Computed values

Calculations on a neutral Br vacancy in FrNiBr3 (P63/mmc) (30-atom cell) with r²SCAN yield a mean radial displacement of the defect's first coordination shell (positive outward) of 0.173 Å and a largest displacement magnitude among host-lattice atoms of 0.195 Å.
With r²SCAN, we obtain for neutral Mo_Ir in orthorhombic Ir2 Mo1 Ru4 W1 (Amm2, No. 38) (calculated in a cell of 32 atoms) a mean radial displacement of the defect's first coordination shell (positive outward) of 0.009 Å and a largest displacement magnitude among host-lattice atoms of 0.040 Å.